DFT results

1. rhombohedral BiAlO3 in R3c: DSH calculated band gap 4.89 eV
2. TlSbF8 in Amm2: PBEsol calculated band gap 1.39 eV